{"formula": "CuCd2GaS4", "sg": "No. 121", "case": "neutral cadmium vacancy, Cd-rich", "xc": "r2SCAN", "formation enthalpy [eV]": 2.38}
{"formula": "CaLaMgTaO6", "sg": "Pc", "xc": "HSE06", "theoretical VBM–CBM gap [eV]": 5.88}
{"formula": "CuZn2AlSe4", "sg": "No. 82", "case": "elements: metals", "xc": "r²SCAN+rVV10", "minimum site-exchange energy of two unlike atoms [eV]": 0.24}
{"formula": "HfTaC2", "sg": "No. 166", "case": "neutral carbon vacancy", "xc": "r2SCAN", "energy to create a vacancy of the most electronegative constituent [eV]": 1.22, "total magnetic moment difference (cell with one vacancy minus perfect cell) [μ_B]": 0.00}
{"formula": "HfZrO", "sg": "P3m1", "xc": "r2SCAN", "net spin moment [μB per atom]": 0.00}
{"formula": "Na12Co4SiO4(CO3)4(PO4)3", "sg": "No. 1", "xc": "r²SCAN+U", "E_form [eV atom⁻¹]": -2.10}
{"formula": "Hf3Te4", "sg": "No. 176", "xc": "r2SCAN", "ρ [g/cm3]": 8.48, "energy relative to competing phases [meV/atom]": 13, "cohesive energy E_c [eV atom⁻¹]": 4.90, "total DOS at the Fermi energy [per eV per atom]": 0.32}
{"formula": "Y4Ni3Ge", "sg": "No. 25", "xc": "r²SCAN, from the Fermi surface", "average unscreened plasma frequency [eV]": 2.91}
{"formula": "Ag24Mg7InF48", "sg": "P-1", "xc": "r2SCAN", "ρ [g/cm3]": 5.87, "energy relative to competing phases [meV/atom]": 30, "cohesive energy E_c [eV atom⁻¹]": 3.54, "total DOS at the Fermi energy [per eV per atom]": 0.24}
{"formula": "pyrochlore Ca2Ta2O7", "case": "copper interstitial defect", "xc": "the study of a defect (r²SCAN, against HSE06's band edges, with one trapped carrier's self-interaction removed)", "energy of formation of the defect with the Fermi energy at the gap centre, in the growth limit that favours it [eV]": 2.14, "Cu_i formation energy (E_F at midgap, elemental Cu reference) [eV]": 2.14}
{"formula": "Tl2PbMo2O8", "sg": "R-3m", "xc": "r²SCAN+rVV10", "E_form [eV atom⁻¹]": -1.81}
{"formula": "Ni5B2", "sg": "C2/c", "case": "(100) surface, no spin", "xc": "PBEsol", "E_surf [J/m²]": 2.91}